First-principles data

Q: What does r²SCAN with HSE06 band edges give for sulfur replacing phosphorus in tetragonal LaZnPO in P4/nmm?
A: The charge-state transition level (+/0) referenced to the VBM is 1.43 eV and the charge-state transition level (+/0) under the CBM is 0.01 eV.

Q: What does r²SCAN+rVV10 give for the orthorhombic ordered Mg0.25Hg0.75Te (100) surface in Pmn21 (outermost layer Hg2Te2, subsurface MgHgTe2, from the bulk band edges)?
A: The ionization potential is 5.24 eV.

Task: estimate the r²SCAN with HSE06 band edges result for a selenium monovacancy in monoclinic ScSe2 in C2/m (Wyckoff position 4i (0.46, 0, 0.79), at the chemical potential limit that most favours the defect).
Answer: E_form (EF at midgap) 0.66 eV

Q: What does r²SCAN with HSE06 band edges give for Sb on Ag's site in K2AgSb3O9 in Pn-3 (in the growth that favours it most) (remark: further charges may be stable)?
A: The E_form (EF at midgap) is 1.81 eV.